[WC] ZnMgO2 (P3m1, no. 156), under biaxial strain of +2% in the (0001) plane: V/N = 12.0 Å³/atom